Computed values

cadmium indium selenide [I4/m] was studied in PBEsol, where its average volume per atom equals 28.2 A^3/atom.

Within PBEsol, Li2TlGaTe4 [I-4] (+1% uniaxial strain along [001]) (remark: doubtful) is found to have a low-frequency dielectric constant of 12.9.

Within LDA, ordered LuW0.5Mo0.5 [P4mm] is found to have a density of states within about 0.2 eV of the Fermi energy of 0.804 states/eV per atom and an avg. Fermi velocity v_F of 3.655 10⁵ m/s.

magnesium aluminum oxide [Cmcm] (+1% uniaxial strain along [001], other dimensions held) was studied in HSE06, where its calculated energy band gap equals 6.98 eV.